Compound & System & Method & Remark & Activation energy from the adsorbed state [eV] & Transition-state energy minus the sum of the isolated reactant energies [eV] & Reverse barrier from the adsorbed products [eV] \\
\hline
hydroxylated (101) face of α-cristobalite (SiO$_2$) bearing 4.9 Q³ silanols per nm² & etch step (*O)3SiF + HF(g) + H2O(g) → (*O)2SiF2 + *OH + H2O(g) (HF breaking the Si-O back bond, with H2O as the proton's relay; biaxially strained by -2%), supercell cross-section 1.57 nm² & HSE06-D3(BJ)//r2SCAN+rVV10 with a ωB97M-V cluster correction & r2SCAN+rVV10 missed its lab check on barriers & 1.41 & 0.22 & 0.62 \\